Formula & Space group & Method & E_f [eV per atom] \\
\hline
Ti2GeO6 & P4_2/mnm & r²SCAN+D3(BJ)-ATM & -2.82 \\
ordered GaAlTe1.5Se1.5 & P1 & HSE06 hybrid DFT & -0.64 \\
tantalum chromium sulfide (Ta2CrS6) & P-31m & rev-vdW-DF2 & -1.05 \\
ordered Ge0.375Si0.625 & I-42m & DFT (PBEsol) & 0.01 \\
ordered Ga0.4Al0.6P0.2As0.8 & R3m & DFT (PBEsol) & -0.40 \\
VHf3NbC5 & Imm2 & DFT (PBEsol) & -0.77 \\
calcium vanadium nitride (Ca3VN3) & Cmcm & MACE-MPA-0 (machine-learned potential) & -1.06 \\
ordered Rb0.25K0.75InSbH & R3m & DFT (PBEsol) & -0.27 \\